Calculations on a (001) slab of Cr2VAs2I2 (C2/m, monoclinic) (12.2 Å film) with PBEsol yield a surface energy of 0.10 J/m2.
Calculations on a (110) slab of Sc2InN3 (I4/mmm, tetragonal) (6.7 Å film) with LDA (VWN) (remark: doubtful: it includes the strain energy of another functional's geometry) yield a surface energy of 1.26 J/m2.
With PET-OMat-S (machine-learned potential), we obtain for a (010) slab of Na6ZnSn2 (C2/m, monoclinic) (5.5 Å film) a surface energy of 0.25 J/m2.
With r2SCAN+rVV10, we obtain for a (100) slab of ordered Zr0.5Ti0.5O2 (Pmma, orthorhombic) (5.8 Å film) a surface energy of 1.07 J/m2.
Calculations on a (010) slab of B27 titanium monosilicide (7.2 Å film) with LDA (remark: doubtful: it includes the strain energy of another functional's geometry) yield a surface energy of 2.38 J/m2.
Calculations on a (110) slab of Ni2CuZn (Fm-3m, cubic) (8.1 Å film) with PBE yield a surface energy of 1.60 J/m2.
Calculations on a (010) slab of W3Ag (Cmmm, orthorhombic) (4.4 Å film) with EAM (force field) yield a surface energy of 2.02 J/m2.
With revPBE, we obtain for a (100) slab of VReSi4 (C2/m, monoclinic) (19.1 Å film) (remark: doubtful: it includes the strain energy of another functional's geometry) a surface energy of 2.25 J/m2.
Calculations on a (110) slab of cubic lanthanum trihydride (9.8 Å film) with PBE yield a surface energy of 0.76 J/m2.
With PBEsol, we obtain for the (110) surface of Co (Fm-3m) (5.0 Å film) (remark: doubtful: it includes the strain energy of another functional's geometry) a surface energy of 2.85 J/m2. Experiment gives Co (Fm-3m) a mean surface energy of 2.282 J/m² (high temperature, near melting point).
Calculations on a (11-20) slab of Ni2Al5 (R-3m, rhombohedral) (4.3 Å film) with PBE yield a surface energy of 1.34 J/m2.
Calculations on a (010) slab of ordered Ga0.8Al0.2As (Cm, monoclinic) (8.2 Å film) with vdW-DF (remark: doubtful: it includes the strain energy of another functional's geometry) yield a surface energy of 0.62 J/m2.
Calculations on a (110) slab of MoGeSi (I4mm, tetragonal) (4.6 Å film) with PET-OMat-S (machine-learned potential) yield a surface energy of 1.66 J/m2.
Calculations on a (110) slab of WGe2 (tungsten digermanide) (I4/mmm, tetragonal) (11.7 Å film) with PBEsol yield a surface energy of 1.96 J/m2.
With PET-OMat-S (machine-learned potential), we obtain for a (100) slab of TiCuAl4 (P4/nmm, tetragonal) (8.0 Å film) a surface energy of 0.62 J/m2.
With MACE-MPA-0 (machine-learned potential), we obtain for a (110) slab of CoRh (P4/mmm, tetragonal) (3.8 Å film) a surface energy of 2.31 J/m2.